Computed values

crystal  space group  theory  remark  K<sub>0</sub> [GPa]
MgTe  P4<sub>2</sub>/mnm  DFT-HSE06  doubtful: the cell is unstable against strain in DFT  34
HfSe<sub>2</sub>  C2/m  r²SCAN+D3(BJ)  -  34
FeMn<sub>4</sub>Ta<sub>5</sub>  P4/mmm  PET-OMat-S (machine-learned potential)  -  224
Al<sub>3</sub>Ni<sub>4</sub>Fe  Cmmm  PET-OMat-S (machine-learned potential)  not the ground state  162
TlLi<sub>2</sub>AsS<sub>4</sub>  I-42m  SevenNet-0 (machine-learned potential)  doubtful: it relaxed to a cell whose proportions differ from the given one's by over 8%  22
LuYH<sub>2</sub>O<sub>2</sub>S<sub>2</sub>  Pm  DFT-r2SCAN  -  78
TaMoS3Se  Cm  rVV10  -  54
PdAgS4  P2/c  MACE-MPA-0 (machine-learned potential)  doubtful: it relaxed to a cell whose proportions differ from the given one's by over 8%  36
Cd2HgZnS4  I-42m  DFT-PBEsol  -  65
NiCoMn<sub>2</sub>  I-4m2  PET-OMat-S (machine-learned potential)  -  136
CuScBaSe<sub>3</sub>  P2<sub>1</sub>/m  PET-MAD-S 1.6 (machine-learned potential)  -  48
Cu<sub>2</sub>AuSiS<sub>4</sub>  I-42m  MACE-MPA-0 (machine-learned potential)  -  75